We ran HSE06 on Cu4In2Al2S6TeSe [P1] and found that its density is 4.544 g/cm³, its mean distance to the nearest neighbour is 2.340 Å, its lattice constant a is 6.753 Å, its lattice constant b is 6.816 Å, its lattice constant c is 7.863 Å and its mean distance from Se to its 4 nearest neighbours is 2.487 Å.

We ran r2SCAN on HfZr3Ti4Ge4 [Amm2] and found that its density is 7.190 g/cm³, its mean distance to the nearest neighbour is 2.730 Å, its lattice constant a is 5.378 Å, its lattice constant b is 5.378 Å, its lattice constant c is 14.92 Å and its mean distance from Hf to its 5 nearest neighbours is 2.793 Å.

When AlIn3N4 [Pm-3m] is calculated with HSE06, the density is 7.636 g/cm³, the mean distance to the nearest neighbour is 2.265 Å, the lattice constant a is 4.530 Å, the mean distance from In to its 6 nearest neighbours is 2.265 Å and the mean distance from Al to its 6 nearest neighbours is 2.265 Å.

We ran r2SCAN on LaCuAu2 [Cmcm] and found that its density is 11.48 g/cm³, its mean distance to the nearest neighbour is 2.827 Å, its lattice constant a is 6.751 Å, its lattice constant b is 11.32 Å, its lattice constant c is 4.518 Å and its mean distance from Au to its 12 nearest neighbours is 3.122 Å.

When La2Cd3Ga2 [C2/m] is calculated with r2SCAN, the density is 7.260 g/cm³, the mean distance to the nearest neighbour is 2.935 Å, the lattice constant a is 11.12 Å, the lattice constant b is 4.648 Å, the lattice constant c is 7.131 Å and the β of the conventional cell is 110.5 °.

When Zr3TiCo2Ge2 [Pm] is calculated with r2SCAN, the density is 7.153 g/cm³, the mean distance to the nearest neighbour is 2.554 Å, the lattice constant a is 5.313 Å, the lattice constant b is 3.786 Å, the lattice constant c is 6.748 Å and the β of the conventional cell is 90.15 °.

When RbAgAu2Se2 [C2/m] is calculated with HSE06, the density is 6.340 g/cm³, the mean distance to the nearest neighbour is 2.657 Å, the lattice constant a is 10.15 Å, the lattice constant b is 6.449 Å, the lattice constant c is 5.974 Å and the β of the conventional cell is 93.60 °.

We ran PBEsol on Pt8CuAg3 [P-4m2] and found that its density is 16.34 g/cm³, its mean distance to the nearest neighbour is 2.729 Å, its lattice constant a is 5.187 Å, its lattice constant c is 7.357 Å, its mean distance from Ag to its 16 nearest neighbours is 3.081 Å and its mean distance from Cu to its 16 nearest neighbours is 3.068 Å.

We ran PBEsol on Co4Pt3Mn2 [C2/m] and found that its density is 13.68 g/cm³, its mean distance to the nearest neighbour is 2.513 Å, its lattice constant a is 11.04 Å, its lattice constant b is 3.647 Å, its lattice constant c is 5.913 Å and its β of the conventional cell is 108.4 °.

We ran r²SCAN+rVV10 on Ge4Te3Se [Pm-3m] and found that its density is 6.198 g/cm³, its mean distance to the nearest neighbour is 2.932 Å, its lattice constant a is 5.863 Å, its mean distance from Te to its 6 nearest neighbours is 2.932 Å and its mean distance from Se to its 6 nearest neighbours is 2.932 Å.

When ZrTi3B2 [Cm] is calculated with r2SCAN, the density is 5.064 g/cm³, the mean distance to the nearest neighbour is 2.203 Å, the lattice constant a is 11.63 Å, the lattice constant b is 3.103 Å, the lattice constant c is 4.757 Å and the β of the conventional cell is 101.7 °.

When TiCu5Au4 [C2/m] is calculated with r2SCAN, the density is 13.32 g/cm³, the mean distance to the nearest neighbour is 2.670 Å, the lattice constant a is 8.391 Å, the lattice constant b is 3.885 Å, the lattice constant c is 8.842 Å and the β of the conventional cell is 93.66 °.

When HfZrPt12Ag2 [I4/mmm] is calculated with PBEsol, the density is 18.84 g/cm³, the mean distance to the nearest neighbour is 2.790 Å, the lattice constant a is 5.615 Å, the lattice constant c is 15.80 Å, the mean distance from Hf to its 12 nearest neighbours is 2.791 Å and the mean distance from Zr to its 12 nearest neighbours is 2.798 Å.

We ran r2SCAN on Hg4Zn3Cd3S6Te4 [Cm] and found that its density is 6.192 g/cm³, its mean distance to the nearest neighbour is 2.514 Å, its lattice constant a is 35.04 Å, its lattice constant b is 4.226 Å, its lattice constant c is 7.396 Å and its β of the conventional cell is 93.52 °.

When TiTa2Si2Ge4 [C2] is calculated with r2SCAN, the density is 9.088 g/cm³, the mean distance to the nearest neighbour is 2.624 Å, the lattice constant a is 4.867 Å, the lattice constant b is 8.470 Å, the lattice constant c is 6.706 Å and the β of the conventional cell is 90.11 °.

We ran r2SCAN on Ba3RuPd4Au4 [P2] and found that its density is 11.16 g/cm³, its mean distance to the nearest neighbour is 2.887 Å, its lattice constant a is 9.714 Å, its lattice constant b is 5.687 Å, its lattice constant c is 9.876 Å and its β of the conventional cell is 109.7 °.

We ran r2SCAN on Y4GeBiTe2 [P2/m] and found that its density is 6.348 g/cm³, its mean distance to the nearest neighbour is 2.996 Å, its lattice constant a is 7.553 Å, its lattice constant b is 4.331 Å, its lattice constant c is 7.559 Å and its β of the conventional cell is 109.2 °.

When BaBiSb [C2/c] is calculated with PBEsol, the density is 7.757 g/cm³, the mean distance to the nearest neighbour is 3.452 Å, the mean distance from Bi to its 6 nearest neighbours is 3.294 Å and the mean distance from Sb to its 6 nearest neighbours is 3.275 Å.

When Zn2CdHgTe4 [I-42m] is calculated with HSE06, the density is 6.186 g/cm³, the mean distance to the nearest neighbour is 2.716 Å, the lattice constant a is 6.331 Å, the lattice constant c is 12.78 Å and the mean distance from Te to its 4 nearest neighbours is 2.752 Å.

When Ba3In2BiSb3 [Cm] is calculated with r2SCAN, the density is 5.962 g/cm³, the mean distance to the nearest neighbour is 3.148 Å, the lattice constant a is 17.78 Å, the lattice constant b is 4.823 Å, the lattice constant c is 8.334 Å and the β of the conventional cell is 108.6 °.

When Ti6Nb3FeCo2 [Cmmm] is calculated with PBEsol, the density is 6.927 g/cm³, the mean distance to the nearest neighbour is 2.617 Å, the lattice constant a is 4.224 Å, the lattice constant b is 12.63 Å, the lattice constant c is 6.648 Å and the mean distance from Co to its 8 nearest neighbours is 2.560 Å.

We ran r2SCAN on Sn2Si4GeC [Pm] and found that its density is 4.316 g/cm³, its mean distance to the nearest neighbour is 2.205 Å, its lattice constant a is 6.727 Å, its lattice constant b is 3.900 Å, its lattice constant c is 6.793 Å and its β of the conventional cell is 110.3 °.

When Hf3ZrSe8 [R-3m] is calculated with r²SCAN+D3(BJ), the density is 6.741 g/cm³, the mean distance to the nearest neighbour is 2.665 Å, the lattice constant a is 7.515 Å, the lattice constant c is 19.01 Å, the mean distance from Zr to its 6 nearest neighbours is 2.687 Å and the mean distance from Hf to its 6 nearest neighbours is 2.664 Å.

We ran HSE06+D3 on Hf3ZrSe12 [Cm] and found that its density is 6.849 g/cm³, its mean distance to the nearest neighbour is 2.518 Å, its lattice constant a is 10.75 Å, its lattice constant b is 7.437 Å, its lattice constant c is 10.41 Å and its β of the conventional cell is 113.6 °.

When La2Y3GaSe4 [Cm] is calculated with PBEsol, the density is 6.110 g/cm³, the mean distance to the nearest neighbour is 2.881 Å, the lattice constant a is 13.12 Å, the lattice constant b is 5.864 Å, the lattice constant c is 9.285 Å and the β of the conventional cell is 134.9 °.

We ran r2SCAN on Pb4CdS2Te3 [Cm] and found that its density is 7.488 g/cm³, its mean distance to the nearest neighbour is 2.896 Å, its lattice constant a is 14.98 Å, its lattice constant b is 4.340 Å, its lattice constant c is 10.64 Å and its β of the conventional cell is 117.1 °.

When Co2Ni5Ir [I4/mmm] is calculated with r2SCAN, the density is 11.11 g/cm³, the mean distance to the nearest neighbour is 2.491 Å, the lattice constant a is 4.982 Å, the lattice constant c is 7.268 Å, the mean distance from Ir to its 12 nearest neighbours is 2.517 Å and the mean distance from Ni to its 12 nearest neighbours is 2.517 Å.

We ran HSE06 on Ca3SnPb2Hg3O6Cl6 [Cm] and found that its density is 5.903 g/cm³, its mean distance to the nearest neighbour is 2.360 Å, its lattice constant a is 12.04 Å, its lattice constant b is 11.18 Å, its lattice constant c is 7.704 Å and its β of the conventional cell is 122.0 °.

We ran r2SCAN on Mg2La2ZnCdIn2 [P-4m2] and found that its density is 6.017 g/cm³, its mean distance to the nearest neighbour is 3.183 Å, its mean distance from Zn to its 8 nearest neighbours is 3.178 Å and its mean distance from Cd to its 8 nearest neighbours is 3.230 Å.

We ran r2SCAN on ZrTa2AlC4 [P1] and found that its density is 9.726 g/cm³, its mean distance to the nearest neighbour is 2.203 Å, its lattice constant a is 5.484 Å, its lattice constant b is 6.338 Å, its lattice constant c is 6.345 Å and its mean distance from Zr to its 6 nearest neighbours is 2.272 Å.

When Pb4Cd2TeSSe4 [C2] is calculated with HSE06, the density is 7.620 g/cm³, the mean distance to the nearest neighbour is 2.877 Å, the lattice constant a is 7.473 Å, the lattice constant b is 12.79 Å, the lattice constant c is 7.453 Å and the β of the conventional cell is 110.6 °.

We ran PBEsol on TiNb8 [C2/m] and found that its density is 8.420 g/cm³, its mean distance to the nearest neighbour is 2.811 Å and its mean distance from Ti to its 8 nearest neighbours is 2.833 Å.